We ran DFT-PBEsol on the (110) surface of InBN2 (I-42d) (7.9 Å film) and found that its electron affinity is 4.29 eV.
We ran DFT-r2SCAN on a neutral vacancy on the Pd sublattice (site 2 of 4) in tetragonal HfPd9Bi2 (P4/mmm, #123) (24-atom cell) and found that its mean outward shift of the defect site's first shell of neighbours is -0.021 Å and its largest shift of a host atom is 0.088 Å.
When monoclinic Sr2Pd2Si3Ge3 (C2, #5) is calculated with DFT (LDA), the density of states within about 0.4 eV of the Fermi level is 0.346 states/eV per atom.
When Ba5Ge2Bi (Fmmm) is calculated with DFT-r2SCAN, the density of states within about 0.4 eV of the Fermi level is 0.430 states/eV per atom.
We ran GLLB-SC on α-Ga4GeO8 (C2/m) and found that its calculated widest gap near the Fermi level is 4.689 eV and its calculated gap between filled and empty levels is 4.689 eV.
We ran DFT-r2SCAN on the (10-11) surface of Sc2Se (P63/mmc) (8.9 Å film) and found that its density of states within about 0.2 eV of the Fermi level is 1.044 states/eV per atom.
We ran DFT-HSE06 on a Sb-on-Se substitution (site 1 of 4) in rhombohedral Zn3Ga2Se6 (R3, #146) (1 in 18) (remark: doubtful: it includes the strain energy of another functional's geometry) and found that its substitution energy is 2.70 eV.
When orthorhombic MgSnN2(100) (Pna21, #33) (8.9 Å film) is calculated with DFT-r2SCAN, the surface energy is 1.77 J/m2.
We ran SOGGA on tetragonal CsCu4S3 (P4/mmm, #123) and found that its density of states within about 0.4 eV of the Fermi level is 0.518 states/eV per atom.
When an Ag-on-Si substitution in MnP-type PtSi (1 in 16) is calculated with DFT-PBEsol, the density of states within about 0.4 eV of the Fermi level is 0.218 states/eV per atom.
When a (101) thin film of Ru2PtAl3 (about 11 Å thick ({310} on the underlying cubic axes), with Ge for the outermost Al) is calculated with BEEF-vdW, the density of states within about 0.2 eV of the Fermi level is 0.579 states/eV per atom.
We ran DFT-PBEsol on triclinic Zn4P2Sb3As3 (P1, #1) and found that its energy of formation is 0.03 eV/atom.